First-principles data

| Formula | System | Method | Remark | Hf 4f core-level shift (CLS) referenced to the same atom in the defect-free cell [eV] | Initial-state component of the Hf 4f CLS vs. the same atom in the defect-free cell [eV] | Hf 4f ΔBE, final-state part (with defect minus without, same atom) [eV] |
|---|---|---|---|---|---|---|
| HfO2/SiO2 on a (110)-oriented silicon substrate | Hf atom (bonded to 5 O at 1.98 to 2.15 Å; 2.0 Å from the defect's centre; 0.2 Å into the amorphous SiO2 from the SiO2/HfO2 interface nearest the channel's upper face) at an O vacancy (charge 0; 1.5 Å into the amorphous HfO2 from the SiO2/HfO2 interface nearest the channel's upper face) in a stack | PBEsol ΔSCF on HSE06 geometries | atoms' shifts narrowly missed their lab check; one small model of the interface; without the defect, a final state kept from drawing electrons into an empty level; a final state kept from drawing electrons into an empty level; the frozen core made Hf's shifts 21% too large in test molecules | -0.51 | -0.12 | -0.39 |